First-principles data

r2SCAN meta-GGA gives an O atom (neighbours Ga at 1.88 Å (which has 4 O), Ga at 1.92 Å (3 O), Ga at 1.92 Å (5 O); 2.74 Å from the defect) at an O vacancy (charge +1; the missing O was bonded to 2 Ga and 1 Zn; nearest metals Ga at 1.6 Å, Zn at 2.0 Å, Ga at 2.5 Å, Ga at 2.8 Å and Ga at 3.2 Å) in amorphous Ga-Zn-O with Ga:Zn = 5:1 (remark: not checked against measurements; a learned potential made the glass; this form is never the stable one in HSE06) an isotropic hyperfine interaction constant of the ¹⁷O nucleus of -76.3 MHz, a principal value of A(¹⁷O) with the smallest magnitude of -65.5 MHz, a principal ¹⁷O hyperfine coupling constant of intermediate magnitude of -65.9 MHz and a ¹⁷O hyperfine coupling A_zz (largest-magnitude principal value) of -97.5 MHz.
optB88-vdW//rev-vdW-DF2 gives cyclo[C(CHCH3)CHCHCHCH]* + O* → cyclo[C(CHCH2)CHCHCHCH]* + OH* on Ir(211) (remark: not checked against measurements) a reaction energy with each species adsorbed separately of -0.20 eV.
one-shot HSE06 on r2SCAN+rVV10 orbitals and geometries predicts that a freestanding rutile-type TiO2 (P42/mnm) nanosheet with (101) faces and a thickness of 3 cation layers (bare surfaces) (remark: this method missed its lab check; the k-mesh can miss a band edge) has an IE from the bulk valence band edge (two-face mean) of 7.56 eV.
HSE06 on r2SCAN geometries predicts that a Zn atom (bonded to 5 O at 1.95 to 2.45 Å) in amorphous In-Zn-O with In:Zn = 1:3 (sample 2, generated by quenching, no defect introduced) (remark: such values missed their lab check; a learned potential made the glass) has a ⁶⁷Zn quadrupolar coupling constant C_Q of -22.8 MHz.